Computed values

monoclinic RbTi2Br9 in P2/c, missing Br atom, site 4g at 0.29 0.4 0.45, in equilibrium with the phases into which the crystal would decompose | r2SCAN+rVV10 with HSE06 band edges (remark: further charges may be stable) | formation energy with Fermi level in mid gap: 0.44 eV